First-principles data

Q: What does PBEsol give for a neutral vacant oxygen site (4-fold site) in AcO3Sc in Imma, #74 (vs. pure elements, 30 atoms/cell)?
A: The defect formation enthalpy ΔHf is 6.5 eV.

Task: estimate the PBEsol result for Au6MgZn5 in Immm, #71.
Answer: frequency of the lowest Γ-point optical mode (negative values denote imaginary frequencies) 17.60 cm-1

Task: estimate the r2SCAN+D3(BJ) result for antimony at the tellurium position (site 2 of 3) in a sheet of Hf2S3TaTe3 (substitution level 1/9).
Answer: density of states within about 0.4 eV of the Fermi energy 0.361 states/eV per atom

Q: What does HSE06 give for LuO8ScTa2 in P2, #3?
A: The calculated widest DOS gap near the Fermi level EF is 5.782 eV and the calculated energy gap between occupied and unoccupied states is 5.782 eV.

Task: estimate the MS-PBEl result for the (101) surface plane of In6La in P4/nbm, #125 (7.8 Å slab) (remark: doubtful: it includes the strain energy of another functional's geometry).
Answer: surface energy 0.6 J m-2

Q: What does N12 give for the (001) surface plane of FeNb8 in Fmmm, #69 (13.6 Å slab) (remark: doubtful: it includes the strain energy of another functional's geometry)?
A: The surface energy is 2.5 J m-2.

Q: What does HSE06 give for CuOSeY in P4/nmm, #129?
A: The calculated widest DOS gap near the Fermi level EF is 2.445 eV and the calculated energy gap between occupied and unoccupied states is 2.445 eV.
As measured, CuOSeY (P4/nmm) has an optical gap of 2.58 eV (tetragonal, powder, direct, diffuse reflection).

Q: What does PBEsol give for AlGa4In in C2/m, #12?
A: The ΔEf is 0.1 eV per atom.

Q: What does HSE06 give for Hf11O3W in P1, #1 (far configuration)?
A: The density of states within about 0.4 eV of the Fermi energy is 0.448 states/eV per atom.

Q: What does HSE06 give for a neutral Zr-on-Mg antisite (site 1 of 3) in Mg3ZrIr4 in P4/mmm (32-atom cell, from the pure elements) (remark: doubtful: it includes the strain energy of another functional's geometry)?
A: The defect formation enthalpy ΔHf is -2.2 eV.

Q: What does r2SCAN+D3(BJ) give for gallium at the germanium position in GeMg2O4 in Imma, #74 (substitution level 1/4)?
A: The M_tot per cell is 1 μB and the maximum site-projected spin moment is 0.166 μB.

Q: What does r2SCAN give for a neutral vacant scandium site (14-fold site) in CoCu2Sc3 in Cmmm, #65 (24-site supercell)?
A: The average outward breathing displacement of the defect's nearest neighbours is 0.065 Å and the maximum atomic displacement in the host lattice is 0.715 Å.

Task: estimate the TM result for the (001) surface plane of Al3Ga2Zr in C2/c, #15 (15.6 Å slab).
Answer: WF 4.1 eV

Task: estimate the SCAN+rVV10 result for FH2K3 in Immm, #71.
Answer: atomic volume 20 A^3/atom

Task: estimate the evGW@r2SCAN result for oxygen at the fluorine position (site 3 of 5) in F10HPPb2 in P-1, #2 (with 5% oxygen).
Answer: calculated energy gap between occupied and unoccupied states 5.929 eV

Q: What does DSH give for BiMo4N12Y3 in C2, #5?
A: The optical absorption threshold at 10 per micron is 2.695 eV, the spectral reflectance at 589 nm is 26.94 %, the n at 589 nm is 3.158, the k (589 nm) is 0.000, the n at 193 nm is 2.331 and the k (193 nm) is 1.734.

Q: What does HSE06 give for the (100) surface plane of AlCuPd2 in I4/mmm, #139 (10.0 Å slab) (remark: doubtful: it includes the strain energy of another functional's geometry)?
A: The surface energy is 1.6 J m-2.

Q: What does PBEsol give for a neutral oxygen interstitial defect in HfS6TaZr in P312, #149 (27-site supercell)?
A: The density of states within about 0.4 eV of the Fermi energy is 0.303 states/eV per atom.

Task: estimate the WC result for BaSrPt2Te2 in Imm2 (remark: doubtful: it includes the strain energy of another functional's geometry).
Answer: ΔEf -1.1 eV per atom

Q: What does HSE06 give for AlGa3InSb5 in Cm, #8?
A: The calculated band-gap energy is 0.8 eV.

Q: What does HSE06+D3(BJ) give for a neutral vacant tellurium site (6-fold site) in As2Te in P-3m1, #164 (63-site supercell)?
A: The calculated energy gap between occupied and unoccupied states is 0.000 eV.

Task: estimate the r2SCAN result for AgLa2Y in C2/m, #12.
Answer: a 7.528 Å, unit cell dimension b 7.528 Å and lattice constant c 9.473 Å

Q: What does HSE06 give for the (001) surface plane of Ruddlesden–Popper F4K2Ni (13.0 Å slab) (remark: not the ground state)?
A: The calculated band-gap energy is 5.4 eV.

Task: estimate the r2SCAN+D3(BJ)-ATM result for lithium at the gold position in AlAuTa2 in Immm, #71 (substitution level 1/9).
Answer: energy of substitution 1.7 eV